elementary step *MoF → *Mo + *F on the Si-terminated (110) surface of Mo₃Si by harmonic transition-state theory on r2SCAN+rVV10//rev-vdW-DF2 (remark: the same calculation in rev-vdW-DF2 missed its lab check on barriers; the saddle has no imaginary mode on a rigid slab; an earlier saddle may be higher) → decadic logarithm of the forward rate coefficient in s⁻¹ at 200 °C 0.0, decadic logarithm of the forward rate coefficient in s⁻¹ at 300 °C 2.1, decadic logarithm of the forward rate coefficient in s⁻¹ at 400 °C 3.6, log10 of the reverse rate constant in s⁻¹ at 300 °C, per site at unit coverages 6.9
GaAs (gallium arsenide), oxygen dopant on an arsenic site (O(As)), in its lowest form at each charge by hybrid DFT (HSE06) → lowest eigenvalue of the elastic dipole tensor in charge state +1, with the Fermi level at the VBM (positive for lattice expansion) -9.9 eV, middle principal elastic dipole moment at charge +1, Fermi level at VBM (sign convention: positive expands the crystal) -9.9 eV, largest principal value of the elastic dipole tensor in charge state +1 with the Fermi level at the VBM (positive for lattice expansion) 1.5 eV